Calculated properties

We ran TPSS on BiSbTe3 (space group C2/m) and found that its electronic density of states near the Fermi level (within about 0.4 eV) is 0.218 states/eV per atom. We ran PBE+D3(BJ) on a neutral Se vacancy in GeSSe (space group P-3m1) (54-atom cell) and found that its electronic density of states near the Fermi level (within about 0.4 eV) is 0.196 states/eV per atom.